| crystal | symmetry | case | theory | result |
|---|---|---|---|---|
| tetragonal ScZrP₂ | P4/mmm, #123 | antimony substitutional on phosphorus (next to 2 Sc and 4 Zr), sublattice concentration 1/16 | PBEsol | density of electronic states g(E) within roughly 0.4 eV on either side of the Fermi level 0.338 states/eV per atom |
| Cu3Si | Pmmn | Ni substituting for Cu (site 1 of 2), 1 in 24 | vdW-DF2 | density of electronic states g(E) within roughly 0.4 eV on either side of the Fermi level 0.274 states/eV per atom |
| triclinic Sc₁₀FeRu | P-1, #2 | - | HISS | density of electronic states g(E) within roughly 0.4 eV on either side of the Fermi level 0.701 states/eV per atom; mixing enthalpy with respect to C2/m Sc₅Fe and C2/m Sc₅Ru 1.425 meV/atom |
| monoclinic In₇AlPSb₇ | Pm, #6 | - | HSE06 | density of electronic states g(E) within roughly 0.4 eV on either side of the Fermi level 0.348 states/eV per atom |